Simulation summary

PBE0-D3(BJ) predicts that gaseous SiH3(dmp) (dmp: 3-dimethylaminopropyl) has a permanent electric dipole moment of 2.29 D, an E(HOMO) of -6.46 eV, a calculated ΔE_HOMO-LUMO of 6.21 eV, a ZPVE of 507.5 kJ mol⁻¹, a standard molar entropy at 298 K of 395 J/(mol K) and a harmonic wavenumber of the most intense infrared absorption of 2135 1/cm.